Q: What does r2SCAN shifted to the HSE06 gap give for RbLiP2O6 (space group Fdd2)?
A: The refractive index at 589 nm (along a) is 1.54, the refractive index at 589 nm (along b) is 1.54 and the refractive index at 589 nm (along c) is 1.53.